DFT results

Crystal	Symmetry	System	Method	Remark	WF [eV]
AsCTi₂ (112̄0) surface	R3̄m	d_slab = 4.8 Å	r2SCAN+SOC	-	4.44
Ba₂PSb₂Sc₂ (100) surface	I4/mmm	d_slab = 12.3 Å	TASK	-	2.13
Pt₅Rh₂ (001) surface	C2/m	d_slab = 12.2 Å	vdW-DF3-opt2	-	5.59
Pd6Al5	Immm	(001) surface, 12.9 Å film	r2SCAN+rVV10+SOC	-	4.89
HfIr₂Mg (110) surface	P4/mmm	d_slab = 9.1 Å	SCAN+rVV10	-	4.72
Ag₂Ba₂CoO₂Se₂ (100) surface	I4/mmm	d_slab = 8.1 Å	PBEsol	-	3.74
Nb₅VW₄ (101) surface	P4/mmm	d_slab = 9.4 Å	HSE06	-	3.81
AuCuInPt (100) surface	I4̄m2	d_slab = 4.0 Å	r2SCAN+SOC	doubtful	4.49